Calculated properties

Q: What does PBEsol give for Fe4Pt5Ni in No. 123?
A: The wavenumber of the lowest-lying optical phonon at the Brillouin zone centre (negative if imaginary) is 47.40 cm⁻¹.